Cr6CoRu (space group Pm-3) by SevenNet-0 (machine-learned potential) => enthalpy of mixing ΔH_mix from the Pm3̄n end members Cr₃Ru and Cr₃Co 0.366 meV per atom